Compound  Symmetry  Theory  Result
ordered YMg$_{0.75}$Zn$_{0.25}$  P4/mmm  DFT (r2SCAN)  E$_{f}$ -0.2 eV/atom
Mg2In2SeS4  P-3m1  Boltzmann equation in r2SCAN+rVV10  off-diagonal share of the lattice thermal conductivity at 300 K from r2SCAN Boltzmann transport 2.46 %; r2SCAN+rVV10 anisotropy ratio (max/min) of the lattice thermal conductivity at 300 K 5.69; lowest directional κ$_{L}$ at 300 K (r2SCAN, phonon BTE) 1.59 W/(m·K); mean fractional phonon linewidth ⟨Γ/ω⟩ at T = 300 K from vdW-corrected r²SCAN 2.3 %; mean κ$_{lat}$ at T = 300 K obtained by solving the phonon Boltzmann equation with r2SCAN force constants 6.55 W/(m·K)